DFT results

compound, space group, case, method, result
rhombohedral YFe3, R-3m, "double counting: fixed, bands: r2scan, kelvin: 600, wavelength: 5000", r²SCAN+DMFT at 600 K with a fixed double counting, Eg from paramagnetic DMFT optics 0.0 eV; DMFT reflectance at 5000 nm 84 %; DMFT absorption coefficient at 5000 nm 29.1 per μm; DMFT optical spectral weight below 0.5 eV relative to band theory 85 %; DMFT solar absorptance of a flat surface 35 %; visible light transmittance of a 10 nm metal film (DMFT) 23 %
rhombohedral Y2Mn3Fe, R-3m, "double counting: fixed, bands: r2scan, kelvin: 600, wavelength: 5000", r²SCAN+DMFT at 600 K with a fixed double counting, Eg from paramagnetic DMFT optics 0.0 eV; DMFT reflectance at 5000 nm 83 %; DMFT absorption coefficient at 5000 nm 26.4 per μm; DMFT optical spectral weight below 0.5 eV relative to band theory 90 %; DMFT solar absorptance of a flat surface 38 %; visible light transmittance of a 10 nm metal film (DMFT) 23 %
L10 MnPd, -, "u: 8.0, j: 1.1, double counting: fixed, bands: r2scan, kelvin: 600, wavelength: 5000", "r²SCAN+DMFT at 600 K with U = 8 eV, J = 1.1 eV and a fixed double counting", Eg from paramagnetic DMFT optics 0.0 eV; DMFT reflectance at 5000 nm 86 %; DMFT absorption coefficient at 5000 nm 30.2 per μm; DMFT optical spectral weight below 0.5 eV relative to band theory 41 %; solar absorptance αs of the smooth metallic surface (DMFT) 37 %; visible light transmittance of a 10 nm metal film (DMFT) 17 %
cubic Sc2FeCu, Fm-3m, "double counting: fixed, bands: r2scan, kelvin: 600, wavelength: 5000", r²SCAN+DMFT at 600 K with a fixed double counting, Eg from paramagnetic DMFT optics 0.0 eV; DMFT reflectance at 5000 nm 93 %; DMFT absorption coefficient at 5000 nm 38.6 per μm; DMFT optical spectral weight below 0.5 eV relative to band theory 95 %; DMFT solar absorptance of a flat surface 40 %; visible light transmittance of a 10 nm metal film (DMFT) 29 %
B2 CoGa, -, "double counting: fixed, kelvin: 600, wavelength: 555", r²SCAN+DMFT at 600 K with a fixed double counting, Eg from paramagnetic DMFT optics 0.0 eV; DMFT reflectance at 555 nm 40 %; DMFT absorption coefficient at 555 nm 48.2 per μm; DMFT optical spectral weight below 0.5 eV relative to band theory 84 %; solar absorptance αs of the smooth metallic surface (DMFT) 49 %; visible light transmittance of a 10 nm metal film (DMFT) 39 %
hexagonal Co3Mn3Ge2Te4, P-6m2, "double counting: fixed, bands: r2scan, kelvin: 600, wavelength: 5000", r²SCAN+DMFT at 600 K with no U on the anions and a fixed double counting, Eg from paramagnetic DMFT optics 0.0 eV; DMFT reflectance at 5000 nm 79 %; DMFT absorption coefficient at 5000 nm 22.3 per μm; DMFT optical spectral weight below 0.5 eV relative to band theory 67 %; solar absorptance αs of the smooth metallic surface (DMFT) 51 %; visible light transmittance of a 10 nm metal film (DMFT) 33 %
Mn2NSe, I-42d, "double counting: fixed, bands: r2scan, kelvin: 600, wavelength: 5000", r²SCAN+DMFT at 600 K with no U on the anions and a fixed double counting, Eg from paramagnetic DMFT optics 0.0 eV; DMFT reflectance at 5000 nm 73 %; DMFT absorption coefficient at 5000 nm 16.3 per μm; DMFT optical spectral weight below 0.5 eV relative to band theory 47 %; DMFT solar absorptance of a flat surface 52 %; visible light transmittance of a 10 nm metal film (DMFT) 40 %
monoclinic MgTi2N3, C2/m, "double counting: following, bands: r2scan, kelvin: 600, wavelength: 5000", r²SCAN+DMFT at 600 K with no U on the anions, Eg from paramagnetic DMFT optics 0.0 eV; DMFT reflectance at 5000 nm 94 %; DMFT absorption coefficient at 5000 nm 40.9 per μm; DMFT optical spectral weight below 0.5 eV relative to band theory 90 %; DMFT solar absorptance of a flat surface 60 %; visible light transmittance of a 10 nm metal film (DMFT) 70 %
hexagonal Mn2SbTe, P-6m2, "double counting: following, bands: r2scan, kelvin: 600, wavelength: 5000", r²SCAN+DMFT at 600 K with no U on the anions, Eg from paramagnetic DMFT optics 0.0 eV; DMFT reflectance at 5000 nm 78 %; DMFT absorption coefficient at 5000 nm 20.0 per μm; DMFT optical spectral weight below 0.5 eV relative to band theory 58 %; solar absorptance αs of the smooth metallic surface (DMFT) 59 %; visible light transmittance of a 10 nm metal film (DMFT) 43 %
tetragonal K2TlW2Mo2O12, P-4m2, "double counting: following, kelvin: 600, wavelength: 555", r²SCAN+DMFT at 600 K with no U on the anions, Eg from paramagnetic DMFT optics 0.0 eV; DMFT optical spectral weight below 0.5 eV relative to band theory 91 %; visible light transmittance of a 10 nm metal film (DMFT) 84 %
Ti4Si2N7, P-3m1, "double counting: following, kelvin: 600, wavelength: 555", r²SCAN+DMFT at 600 K with no U on the anions, Eg from paramagnetic DMFT optics 0.0 eV; DMFT reflectance at 555 nm 9 %; DMFT absorption coefficient at 555 nm 12.9 per μm; DMFT optical spectral weight below 0.5 eV relative to band theory 91 %; solar absorptance αs of the smooth metallic surface (DMFT) 50 %; visible light transmittance of a 10 nm metal film (DMFT) 82 %